Crystal	Space group	Case	Method	Remark	Result
3C-SiC	F-43m	interstitial Mo	r2SCAN with HSE06 band edges	a lower state may be missing; less sure for a partly filled d or f shell; an unsure finite-size correction	transition level above valence band (+3/+2) 0.69 eV; transition level below conduction band (+3/+2) 1.54 eV
baddeleyite-type hafnium dioxide	-	Mn_{i}	r2SCAN with HSE06 band edges	a lower state may be missing; less sure for a partly filled d or f shell; the host's gap may be too narrow	transition level above valence band (+2/+1) 3.93 eV; transition level below conduction band (+2/+1) 1.75 eV; transition level above valence band (-1/-2) 5.35 eV; transition level below conduction band (-1/-2) 0.34 eV